DFT results

| Crystal | Space group | Case | Theory | Remark | Isotropic ⁸⁹Y hyperfine coupling a [MHz] | Axial ⁸⁹Y hyperfine coupling b (A∥ = a + 2b) [MHz] |
|---|---|---|---|---|---|---|
| cubic Y2O3 | Ia-3 | Fe on Y's site, charge +1, spin 2, on the Y site with 6 O at a mean 2.28 Å, about Ci symmetry, nucleus: Y with 6 O at 2.23 to 2.33 Å, 4.01 Å from the atom with the most spin, mean of 2 alike | HSE06 | hardly checked against measurements for such a metal; the isotropic part lacks core polarization | -0.45 | -0.13 |